First-principles data

r2SCAN gives Sc2TiB5 (Cmcm) a magnetization M of 0.00 Bohr magnetons per atom.
r2SCAN+U gives Ti3O4 (P1) a volume per atom of 10.9 Å³/atom.
r2SCAN predicts that orthorhombic perovskite SrPbO3 has a modulus of rigidity of 57 GPa and a modulus of elasticity of 148 GPa.
HSEsol gives Ag8CuMg15Ga7SnS32 (P1) a ΔH_f of -1.05 eV/atom.
PBEsol gives Ba2Nb2O7 (Cmc21) a ρ_calc of 5.93 g/cm³ and a formation energy ΔE_cp relative to the most competing phases of 6 meV/atom.
HSE06 predicts that Na2Li7Sb3 (P-3m1) has a calculated minimum vertical gap between the valence and conduction bands of 2.20 eV and a calculated fundamental gap including spin–orbit effects of 1.00 eV.
r2SCAN gives GdB2C2 (P4/mbm) (rich: C) an E_surf (lowest-energy face and termination, C-rich limit) of 1.49 J m⁻² and a work function Φ of the most stable surface in its lowest-energy termination (C-rich limit) of 1.60 eV.
r2SCAN gives V3Mo2Re4N8 (P-6m2) a magnetization M of 0.00 Bohr magnetons per atom.